Calculated properties

crystal, case, method, mean Bader charge of Ti [e], mean Bader charge of Hf [e], mean Bader charge of O [e]
monoclinic (P21/c) HfO2 with Ti on 6.25% of the cation sites, "clamped to the polar phase's (001) plane at +3% biaxial strain, in its own lowest orientation, one quasi-random Hf30Ti2O64 cell", r2SCAN+rVV10, 2.35, 2.72, -1.35
non-polar orthorhombic (Pbcn) HfO2 with Ti on 18.8% of the cation sites, "stress-free, one quasi-random Hf26Ti6O64 cell", r2SCAN+rVV10, 2.38, 2.74, -1.33